[MACE-MPA-0 (machine-learned potential)] tetragonal AgGa2 (P4/mmm, No. 123), neutral Ag-site vacancy (V_Ag), Ga-rich case, periodic cell with 24 atoms: energy of formation = 0.11 eV
[PET-OMat-S+D3(BJ) (machine-learned potential)] trigonal In3GaSe3S (P3m1, No. 156), neutral Ga-site vacancy (V_Ga), relative to the pure elements, supercell of 32 atoms: energy of formation = 2.09 eV